DFT results

A Zn atom (bonded to 4 O; 3.06 Å from the defect) at interstitial H (charge -1; as H on metal; nearest metals In at 1.8 Å, In at 2.8 Å, Zn at 3.1 Å, Ga at 3.1 Å and Zn at 3.3 Å) in amorphous InGaZnO4 (cooled at 270 K/ps) was studied in r2SCAN (remark: not checked against measurements; a learned potential made the glass; usually not the lowest form at this charge; without the cell's charged background, about 0.2 eV higher per unit of positive charge; with the core hole its sign may differ), where its Zn 1s binding energy shift in the initial-state approximation, relative to the Zn mean in the pristine film equals 0.09 eV and its defect-induced initial-state shift in the Zn 1s binding energy of the same atom equals -0.13 eV.
chlorine-modified α-quartz SiO2(0001), obtained from the bare siloxane-terminated surface by replacing 0.7 O/nm² with 2 Cl apiece (1.44 nm^2 surface supercell) was studied in HSE06//r2SCAN+rVV10, where its shift of the vacuum level from the unmodified surface, relative to the potential deep in the slab equals 0.00 eV.